## a free-standing (101) film of 2 cation layers cut from tetragonal (P42/nmc) Hf0.5Zr0.5O2, indexed on a 3.6 × 3.6 × 5.2 Å cell, Hf and Zr in alternate planes, with 4 H2O taken up on each face per 45 Å² cell
r²SCAN+rVV10 results
remark: not checked against measurements; it may have no barrier to the lower form; only metastable
total energy referenced to the bulk monoclinic (P21/c) crystal and isolated H2O molecules at T = 0 K: -134.6 meV per cation
excess energy over the most stable geometry identified for the same slab: 24 meV per cation